{"compound": "Rb2W2O7", "space_group": "P21/c", "method": "HSE06, on the structure from r2SCAN, of the electrons alone, at long wavelengths", "HSE06 birefringence": 0.209, "n (HSE06)": 1.887}
{"compound": "LuBeGe", "space_group": "P-6m2", "system": "(0001) surface", "method": "r2SCAN+rVV10", "specific surface energy [J m-2]": 2.2}